{"formula": "MnSb2O6", "sg": "P-31m", "case": "(10-11) surface, ending in O over O and Sb", "xc": "r2SCAN+U", "atom-projected moment m of the Mn atoms closest to the surface [Bohr magnetons]": 4.17}
{"formula": "ordered ZnTe0.125Se0.875", "sg": "F-43m", "case": "neutral v_{Se}, Wyckoff site 24g, x = 0.5, y = 0.25, z = 0.25, selenium-rich environment", "xc": "r²SCAN", "ΔEf [eV]": 3.62}
{"formula": "La3Gd5O12 (101)", "sg": "I212121", "case": "top layer O, then GdO, La2O2, GdO, O and LaO2, from the bulk band edges", "xc": "r²SCAN", "ionization potential (IP) [eV]": 4.62}
{"formula": "half-Heusler VRuSb (111)", "case": "top layer Sb, then Ru", "xc": "r²SCAN", "E_vac − EF [eV]": 4.67}
{"formula": "Ca4SiN4", "sg": "P21/c", "case": "N_{Si}", "xc": "r2SCAN with HSE06 band edges", "number of unpaired electrons (q = +1)": 0.00, "number of unpaired electrons (q = 0)": 1}
{"formula": "VAs", "sg": "Cmcm", "case": "(010) surface, ending in As over 2 V", "xc": "r²SCAN", "scalar surface stress ½ Tr f (positive if tensile) [N/m]": 0.5}
{"formula": "Sr4Hf1.857Ti1.143O10", "sg": "I4/mmm", "case": "randomly mixed alloy", "xc": "r²SCAN", "mean atomic volume [Å^3/atom]": 13.7}
{"formula": "Bi3O2S3", "sg": "I4/mmm", "case": "Cl_{O}", "xc": "HSE06", "remark": "further charges may be stable", "transition level ε(+1/0) measured from the VBM [eV]": 0.84, "transition level ε(+1/0) measured down from the CBM [eV]": 0.00}